Au (space group Fm-3m), freestanding nanowire (growth direction [110], diameter 2.3 nm), periodic cell containing 69 atoms; DFT-r2SCAN; fraction of bulk bonds broken in the ideal cut (bond cutoff 3.5 Å): 11 %; fraction of undercoordinated atoms in the ideal bulk-cut structure: 38 %
Al3Zr (space group I4/mmm), free-standing 0.79 nm diameter [110] nanowire, D023 structure, 16 atoms per repeat, as Al12Zr4; DFT-r2SCAN; fraction of bulk bonds broken in the ideal cut (bond cutoff 3.4 Å): 33 %; fraction of undercoordinated atoms in the ideal bulk-cut structure: 88 %